Calculated properties

monoclinic AuSbTe [C2/m]; r2SCAN; formation energy from the elements: -0.1 eV/atom
Ba8Zr3O14 [P2/c]; r2SCAN; formation energy from the elements: -3.2 eV/atom